Crystal  Symmetry  Case  Theory  Remark  Result
TiWSiC3  P3m1, no. 156  -  GGA-PBEsol  -  ΔHf 0.14 eV per atom
Zn3Cd2S2Se3  Imm2, no. 44  -  r2SCAN meta-GGA  -  volume 23.7 A^3/atom
Ru2PtAl3  P4/mmm  (101) surface, 11.4 Å film  HSE06 hybrid DFT  doubtful: it includes the strain energy of another functional's geometry  specific surface energy 2.64 J m-2
AuSrF4  I4/mcm, no. 140  neutral gold-on-strontium antisite defect, relative to the pure elements, supercell of 24 atoms  r2SCAN meta-GGA  -  E_f 9.98 eV
Y2ScN3  Immm  (010) surface, 4.8 Å film  MS-PBEl  doubtful: it includes the strain energy of another functional's geometry  specific surface energy 0.92 J m-2
FeSr2O3Cl  P4/nmm, no. 129  nitrogen incorporated on the oxygen sublattice (next to 1 Fe), x_N = 8.33%  GGA-PBEsol  -  electronic DOS in a window of about ±0.4 eV centered on the Fermi energy 0.373 states/eV per atom; spin polarization near the Fermi level -66.14 %; net spin magnetic moment per cell 16.01 Bohr magnetons; maximum local spin moment 3.546 Bohr magnetons
V2ZrO7  Pa-3, no. 205  lanthanum incorporated on the zirconium sublattice, 1/4 substitution  GGA-PBEsol  -  net spin magnetic moment per cell 0.982 Bohr magnetons; maximum local spin moment 0.047 Bohr magnetons
MgCd2HgSe4  I-42m  -  PET-OMat-S (machine-learned potential)  -  Hill shear modulus 15.29 GPa; modulus of elasticity (Hill average) 41.13 GPa; second-order elastic constant C11 55.68 GPa; second-order elastic constant C12 38.16 GPa; second-order elastic constant C13 38.17 GPa; second-order elastic constant C33 56.59 GPa
Co3Ni2O8  C2/m  -  MACE-MPA-0 (machine-learned potential)  -  compression modulus 153 GPa
Fe3Cr5  Cmmm, no. 65  -  r2SCAN meta-GGA  -  volume 11.4 A^3/atom
CuPtIr4  Amm2, no. 38  -  GGA-PBEsol  -  theoretical electronic band gap 0.00 eV
Zn2Rh5Ti  I4/mmm, no. 139  -  MACE-MPA-0 (machine-learned potential)  -  compression modulus 186 GPa
NiBa2O4(001) slab  I4/mmm, no. 139  6.4 Å thick layer  r2SCAN+rVV10  -  electronic DOS in a window of about ±0.2 eV centered on the Fermi energy 0.858 states/eV per atom
Hf4BaS8  R-3m, no. 166  oxygen incorporated on the sulfur sublattice (site 2 of 2), 1/16 substitution  HSE06 hybrid DFT  doubtful: it includes the strain energy of another functional's geometry  substitutional energy -1.86 eV
Mg4Cd5HgTe10  C222  -  PET-MAD-S 1.6 (machine-learned potential)  -  compression modulus 37 GPa
AlZnTi3(010) slab  Cmcm, no. 63  10.3 Å thick layer  GGA-PBEsol  -  electronic DOS in a window of about ±0.2 eV centered on the Fermi energy 1.526 states/eV per atom